With r²SCAN, we obtain for an O atom (bonded to 3 In; 3.61 Å from the defect) at an O vacancy holding one H (charge +1; as H on metal; the missing O was bonded to 4 In; nearest metals In at 2.0 Å, In at 2.1 Å, In at 2.2 Å, In at 2.8 Å and In at 3.7 Å) in amorphous oxide with a metal composition of In:Ga:Zn = 4:1:1 (remark: not checked against measurements; a learned potential made the glass; without the cell's charged background, about 0.2 eV higher per unit of positive charge; with the core hole its sign may differ) an O 1s binding energy shift without final-state effects, relative to the O average in the defect-free film of -0.16 eV and a defect-induced initial-state shift in the O 1s binding energy of the same atom of 0.04 eV. Calculations on an O atom (bonded to 3 In and 1 Ga; 3.28 Å from the defect) at an O vacancy (charge +2; the missing O was bonded to 2 In, 1 Ga and 1 Zn; nearest metals In at 2.3 Å, In at 2.3 Å, Zn at 2.5 Å, Ga at 2.9 Å and Ga at 3.2 Å) in amorphous-phase InGaZnO<sub>4</sub> with r²SCAN (remark: not checked against measurements; a learned potential made the glass; without the cell's charged background, about 0.2 eV higher per unit of positive charge; with the core hole its sign may differ) yield an O 1s binding energy shift without final-state effects, relative to the O average in the defect-free film of 0.14 eV and a defect-induced initial-state shift in the O 1s binding energy of the same atom of -0.11 eV. Calculations on an O atom (bonded to 1 In and 3 Zn; 2.82 Å from the defect) at an O vacancy holding two H (charge 0; as two H on metals; the missing O was bonded to 1 In, 1 Ga and 1 Zn; nearest metals Zn at 1.5 Å, Ga at 2.0 Å, In at 2.2 Å, Ga at 2.8 Å and Zn at 3.7 Å) in amorphous oxide with a metal composition of In:Ga:Zn = 2:1:1 with r²SCAN (remark: not checked against measurements; a learned potential made the glass; with the core hole its sign may differ) yield an O 1s binding energy shift without final-state effects, relative to the O average in the defect-free film of 0.26 eV and a defect-induced initial-state shift in the O 1s binding energy of the same atom of 0.24 eV. Calculations on an O atom (bonded to 2 In and 2 Zn; 2.80 Å from the defect) at an O vacancy (charge +2; the missing O was bonded to 2 In, 1 Ga and 1 Zn; nearest metals Ga at 2.0 Å, In at 2.1 Å, In at 2.5 Å, Zn at 2.6 Å and Zn at 3.2 Å) in amorphous oxide with a metal composition of In:Ga:Zn = 4:2:3 with r²SCAN (remark: not checked against measurements; a learned potential made the glass; without the cell's charged background, about 0.2 eV higher per unit of positive charge; with the core hole its sign may differ) yield an O 1s binding energy shift without final-state effects, relative to the O average in the defect-free film of 0.31 eV and a defect-induced initial-state shift in the O 1s binding energy of the same atom of 0.24 eV. With r²SCAN, we obtain for an O atom (of a hydroxyl; neighbours Ga at 1.89 Å (which has 3 O), Ga at 1.95 Å (4 O); H at 0.988 Å; 0.99 Å from the defect) at an O vacancy holding two H (charge +2; as one H on metal and a hydroxyl; the missing O was bonded to 1 Ga and 3 Zn; nearest metals Ga at 1.7 Å, Zn at 2.0 Å, Zn at 2.1 Å, Zn at 2.4 Å and Ga at 3.3 Å) in amorphous oxide with a metal composition of In:Ga:Zn = 1:3:6 (remark: not checked against measurements; a learned potential made the glass; includes a lasting rearrangement of the glass; without the cell's charged background, about 0.2 eV higher per unit of positive charge; with the core hole its sign may differ) an O 1s binding energy shift without final-state effects, relative to the O average in the defect-free film of 1.17 eV and a defect-induced initial-state shift in the O 1s binding energy of the same atom of 0.55 eV. With r²SCAN, we obtain for an O atom (of a hydroxyl; neighbours In at 2.27 Å (which has 4 O), In at 2.32 Å (5 O), In at 2.34 Å (5 O); H at 0.993 Å; 0.99 Å from the defect) at interstitial H (charge -1; as a hydroxyl; nearest metals In at 2.6 Å, In at 2.7 Å, In at 2.8 Å, In at 2.8 Å and In at 3.1 Å) in amorphous In2O3 (remark: not checked against measurements; a learned potential made the glass; it may ionize in a larger cell; metals trap two of the electrons, and in HSE06 such forms are almost never as stable as charge +1; includes a lasting rearrangement of the glass; without the cell's charged background, about 0.2 eV higher per unit of positive charge; with the core hole its sign may differ) an O 1s binding energy shift without final-state effects, relative to the O average in the defect-free film of 0.90 eV and a defect-induced initial-state shift in the O 1s binding energy of the same atom of 0.68 eV. With r²SCAN, we obtain for an O atom (bonded to 1 In and 2 Ga; 2.23 Å from the defect) at an O vacancy holding two H (charge +2; as one H on metal and a hydroxyl; the missing O was bonded to 4 In; nearest metals In at 2.0 Å, In at 2.2 Å, In at 2.3 Å, In at 2.5 Å and Ga at 3.5 Å) in amorphous oxide with a metal composition of In:Ga:Zn = 3:1:2 (remark: not checked against measurements; a learned potential made the glass; includes a lasting rearrangement of the glass; without the cell's charged background, about 0.2 eV higher per unit of positive charge; with the core hole its sign may differ) an O 1s binding energy shift without final-state effects, relative to the O average in the defect-free film of 0.79 eV and a defect-induced initial-state shift in the O 1s binding energy of the same atom of 0.21 eV. With r²SCAN, we obtain for an O atom (bonded to 2 In and 1 Ga; 2.70 Å from the defect) at an O vacancy holding two H (charge 0; as two H on metals; the missing O was bonded to 2 In and 2 Ga; nearest metals Ga at 2.1 Å, In at 2.1 Å, Ga at 2.2 Å, In at 2.5 Å and Ga at 3.3 Å) in amorphous ternary oxide containing indium and gallium in a mole ratio of 3 to 1 (remark: not checked against measurements; a learned potential made the glass; with the core hole its sign may differ) an O 1s binding energy shift without final-state effects, relative to the O average in the defect-free film of -0.53 eV and a defect-induced initial-state shift in the O 1s binding energy of the same atom of 0.04 eV.